{"compound": "the Rh adatom on Rh/Si-terminated B20 RhSi(100)", "system": "ideal cut, lowest-energy termination", "method": "r2SCAN meta-GGA", "remark": "not checked against measurements; a lower path may exist", "Vineyard attempt frequency (along the faster of two perpendicular surface axes) [THz]": 120, "magnitude of the saddle's imaginary frequency (along the faster of two perpendicular surface axes) [THz]": 3.3}
{"compound": "dissociation of adsorbed Ta(CH3O)2 into adsorbed Ta(CH3O) and CH3O on the Si-terminated TaSi2(10-12) surface", "method": "rev-vdW-DF2", "Ta-O bond length in the transition state (breaking bond) [Å]": 2.93, "imaginary frequency of the transition state (magnitude, rigid slab) [1/cm]": 20, "net QTAIM charge on the adsorbate in the transition state [e]": 0.00, "zero-point energy contribution to the forward activation barrier [eV]": -0.01}
{"compound": "clean m-ZrO2(-111)", "system": "recoil ejection of O from the surface, outward normal impulse on an outermost oxygen atom bound to the surface via 2 zirconium neighbors, 1.33 nm² simulation cell at 0 K", "method": "r2SCAN meta-GGA", "remark": "not checked against measurements", "ΔE for removal of neutral O to infinity (all atoms frozen) [eV]": 9.42}
{"compound": "gaseous TaF5(PMe3)", "system": "name: pentafluoro(trimethylphosphine)tantalum", "method": "binary-encounter-Bethe (BEB) theory on Hartree-Fock orbitals with an ωB97M-V threshold", "remark": "not checked against measurements; Hartree-Fock's electronic state may differ from DFT's", "Maxwellian EII rate coefficient at kT_e = 2 eV [m³/s]": 1.4e-16, "Maxwellian EII rate coefficient at kT_e = 3 eV [m³/s]": 1.4e-15, "Maxwellian EII rate coefficient at kT_e = 5 eV [m³/s]": 1.3e-14, "Maxwellian EII rate coefficient at kT_e = 10 eV [m³/s]": 8.9e-14}
{"compound": "bare Co(0001)", "system": "etch step HCl(g) → Cl (on 3 Co) + H (on 3 Co) (HCl breaking its H-Cl bond), 0.84 nm² cell", "method": "r2SCAN+rVV10", "remark": "not checked against measurements", "initial-state adsorption energy E_ads (negative values indicate binding) [eV]": -0.25, "reaction energy from the separated reactants to the product [eV]": -2.27}
{"compound": "dissociative electron attachment to gas-phase HCOF yielding H⁻ and FCO", "method": "CCSD(T)//ωB97X-D3(BJ)", "remark": "not checked against measurements", "thermodynamic threshold (T = 0 K) [eV]": 3.58}
{"compound": "NHN* → NH* + N* on Rh(111)", "method": "harmonic transition-state theory on RPBE//rev-vdW-DF2", "log10(kf/s⁻¹) at 200 °C": 0.7, "log10(kf/s⁻¹) at 300 °C": 2.9, "log10(kf/s⁻¹) at 400 °C": 4.4, "log10 kb (s⁻¹ per site, unit coverages) at 300 °C": -7.6}
{"compound": "gas-phase negative ion formation via e⁻ + WF5 → WF4⁻ + F", "method": "ωB97M-V//ωB97X-D3(BJ)", "remark": "not checked against measurements", "thermodynamic threshold (T = 0 K) [eV]": 2.55}